DFT results

formula; case; theory; remark; reacting C-H distance at the transition state [Å]; reacting H-Ru distance at the transition state [Å]; reacting C-Ru distance at the transition state [Å]
clean Ru(0001) surface; "reaction Ru(tmm)(CO)3 → C7H5O3Ru* + H* (by C-H scission; Ru(tmm)(CO)3 = tricarbonyl(trimethylenemethane)ruthenium) at a full inhibitor layer of (tert-butyl)(dimethylamino)dimethylsilane (bound by SiMe2(tBu)(NMe2) → SiC8H20N* + ½ H2; 1.9 per nm²), in-plane cell area 1.57 nm²"; r2SCAN+rVV10; "an unconfirmed saddle; the inhibitors move aside, over an unknown barrier"; 1.47; 1.68; 2.16